When Nb on Ga's site in wurtzite GaN in P63mc (charge +1, spin 1/2, about C1 symmetry, nucleus: Ga with 4 N at 1.93 to 1.96 Å, 3.28 Å from the atom with the most spin, the lower in isotropic coupling's size of 2 such) is calculated with PBEsol on HSE06 geometries, the quadrupole coupling eQVzz/h of ⁶⁹Ga is 10.5 MHz and the net spin on the atom (in its Voronoi cell) is 0.011 electrons.
When a substitutional Rh impurity at the Ga site (RhGa) in β-gallia in C2/m (charge +1, spin 1/2, on the Ga site with 6 O at a mean 2.00 Å, about Cs symmetry, nucleus: Ga with 4 O at 1.82 to 1.90 Å, 3.34 Å from the atom with the most spin) is calculated with DD-PBE0 on HSE06 geometries, the quadrupole coupling eQVzz/h of ⁶⁹Ga is 21.1 MHz and the net spin on the atom (in its Voronoi cell) is 0.004 electrons.